First-principles data

- ordered Cd0.5Zn0.5In2Se2S2(100) surface [F-43m, no. 216]: r2SCAN surface energy per unit area 0.46 J/m²
- Ba6IrO8 [Fm-3m, no. 225]: r2SCAN modulus of rigidity (G) 35 GPa, tensile modulus 92 GPa